Simulation summary

At the r²SCAN+rVV10 level, the reaction OH* + BuSH → SBu* + H2O (BuSH = butanethiol) on methylated amorphous SiO2 (a model of SiOCH), with 2.8 Si-CH3 and 1.4 OH per nm² (1.45 nm² cell) (remark: not checked against measurements; one patch of a glass that a learned potential made; the slab may have a lower form) shows a reaction energy (from the separated reactants to the adsorbed products) of -0.02 eV, a reaction energy (from the separated reactants to the separated products) of 0.29 eV and a desorption energy of the gaseous product of 0.32 eV. According to r²SCAN+rVV10//rev-vdW-DF2, the reaction NH₃* + Cl* → NH₂* + HCl* on the Mo(321) surface (remark: not checked against measurements) has a reaction energy (each species adsorbed separately) of 1.53 eV. According to RPBE//r²SCAN+rVV10, the reaction Ru(C6H6)(chd) → C12H13Ru* + H* (by C-H scission; Ru(C6H6)(chd) = (benzene)(1,3-cyclohexadiene)ruthenium) on clean ruthenium (0001) surface (cell footprint 1.01 nm²) (remark: not checked against measurements) has a reaction energy (from the separated reactants to the adsorbed products, with the surface annealed) of -0.27 eV. At the optB88-vdW//r²SCAN+rVV10 level, the reaction WF6 → WF5* + F* (opening one of the surface's Si-N bonds) on non-crystalline Si₃N₄ with 4.3 surface NH₂ and 4.3 surface NH per square nanometer (cell footprint 1.16 nm²) (remark: not checked against measurements; its edge-sharing tetrahedra may be unusually reactive; one patch of a glass that a learned potential made; the slab has a lower form) shows a reaction energy (from the separated reactants to the adsorbed products) of -1.66 eV. At the rev-vdW-DF2//r²SCAN+rVV10 level, the reaction Cl* + H* → HCl(g) (recombinative desorption) at neighbouring atoms of two dimers in one row (Si-Cl and Si-H) on otherwise clean Si(001)-2x1 strained in plane by +3.0% (cell cross-section 2.51 nm² parallel to the surface) (remark: not checked against measurements; a bare dimer is flat rather than buckled in some state; on this stretched face a flat dimer may be lower) shows a reaction energy (to the separated products) of 2.58 eV, a reaction energy (to the adsorbed products, before desorption) of 2.14 eV and a desorption energy of the gaseous product of 0.43 eV. According to RPBE//rev-vdW-DF2, the reaction W(CH3)Br* → W(CH3)* + Br* on W(110) (remark: this method puts whole depositions too far uphill) has a reaction energy (each species adsorbed separately) of 0.16 eV.